Calculations on AlSe in R-3m with G0W0+BSE yield a refractive index at 589 nm with excitons of 2.600. With HSE06+BSE, we obtain for Ga2Sc2BN5 in Imm2 a refractive index at 589 nm with excitons of 2.537.